DFT results

Q: What does DFT-PBE give for NbVO$_5$ [Pmc2$_1$, orthorhombic]?
A: The volume is 16.1 Å3/atom.

Q: What does DFT-r2SCAN give for delta-tungsten mononitride [P-6m2, hexagonal]?
A: The D(E) averaged from about 0.2 eV below to about 0.2 eV above E$_F$ is 0.500 states/eV per atom and the average v$_F$ is 7.246 10⁵ m/s.

Q: What does PBE+D3(BJ) give for ordered Mg$_{0.75}$Cd$_{0.25}$F$_2$ [Cmcm, orthorhombic]?
A: The calculated largest spacing between adjacent energy levels near the Fermi level is 5.244 eV and the calculated gap between the highest occupied and lowest unoccupied levels is 5.244 eV.

Q: What does DFT-PBEsol give for a neutral niobium monovacancy (site 2 of 2) in ordered Ta$_{0.25}$Nb$_{0.75}$N [Imm2, orthorhombic] (32-atom host supercell)?
A: The D(E) averaged from about 0.4 eV below to about 0.4 eV above E$_F$ is 0.262 states/eV per atom.

Task: estimate the DFT (LDA) result for the (11-20) facet of delafossite CuLaO$_2$ [R-3m, rhombohedral] (7.7 Å thick film).
Answer: surface energy γ 0.92 J/m^2

As measured, SiO2 (P6322) has a = 5.01 Å (β-tridymite (intermediate)).
Task: estimate the DFT-PBE result for silica [P6$_3$22, hexagonal].
Answer: lattice parameter a 5.113 Å and lattice parameter c 8.629 Å

Task: estimate the DFT (LDA) result for the (001) facet of ordered Sn$_{0.5}$Ge$_{0.5}$ [Pmma, orthorhombic] (hydrogen-terminated film, 18.5 Å thick).
Answer: WF 4.45 eV

Q: What does DFT-PBEsol give for NbVO$_4$ [F222, orthorhombic]?
A: The volume is 11.9 Å3/atom.